First-principles data

According to r2SCAN, Mn grain-boundary diffusion in fcc Ir along the Σ5 (310)[001] symmetric tilt boundary (remark: this method missed its lab check; may depend on the cell's width) has a migration barrier of the Mn interstitial or interstitialcy (along [001]) of 1.14 eV.